{"compound": "Ni2CuAl5", "space_group": "P2, #3", "method": "SevenNet-l3i5 (machine-learned potential)", "lowest zone-center optical phonon frequency (negative if imaginary) [cm-1]": 68.70}
{"compound": "Nb7Cr", "space_group": "I4/mmm, #139", "method": "MACE-MPA-0 (machine-learned potential)", "lowest zone-center optical phonon frequency (negative if imaginary) [cm-1]": 116.4}
{"compound": "ordered In0.6Al0.4P", "space_group": "P4/mmm, #123", "method": "GFN1-xTB (tight binding)", "lowest zone-center optical phonon frequency (negative if imaginary) [cm-1]": 18.31}
{"compound": "Pd4Co5Ni", "space_group": "P-6m2", "method": "MACE-MPA-0 (machine-learned potential)", "lowest zone-center optical phonon frequency (negative if imaginary) [cm-1]": 33.43}
{"compound": "ZrW2CrC4", "space_group": "R3m", "method": "MACE-MPA-0 (machine-learned potential)", "lowest zone-center optical phonon frequency (negative if imaginary) [cm-1]": -41.04}
{"compound": "CuAu-ordered CuInS2", "space_group": "P-4m2", "method": "PET-OMat-S (machine-learned potential)", "lowest zone-center optical phonon frequency (negative if imaginary) [cm-1]": 63.89}
{"compound": "Al3N2Sb", "space_group": "Immm, #71", "method": "LDA", "remark": "doubtful: it relaxed to a cell whose proportions differ from the given one's by over 8%", "lowest zone-center optical phonon frequency (negative if imaginary) [cm-1]": -136.8}
{"compound": "Ge2H6O2Te", "space_group": "Cmcm, #63", "method": "r²SCAN+D3(BJ)-ATM", "lowest zone-center optical phonon frequency (negative if imaginary) [cm-1]": -53.80, "mean high-frequency relative permittivity": 3.677, "orientationally averaged refractive index in the long-wavelength limit": 1.917}
{"compound": "TaPd2Cu", "space_group": "P4/mmm, #123", "method": "EAM (force field)", "lowest zone-center optical phonon frequency (negative if imaginary) [cm-1]": 109.0}
{"compound": "C2H6N10S2", "space_group": "P-1", "method": "rVV10", "lowest zone-center optical phonon frequency (negative if imaginary) [cm-1]": 93.03}
{"compound": "Ga3B3As4Bi2", "space_group": "P3m1, #156", "method": "PET-MAD-S 1.6 (machine-learned potential)", "lowest zone-center optical phonon frequency (negative if imaginary) [cm-1]": 38.08}
{"compound": "IrNi3Cu4", "space_group": "Cmm2, #35", "method": "PBEsol", "lowest zone-center optical phonon frequency (negative if imaginary) [cm-1]": 109.0}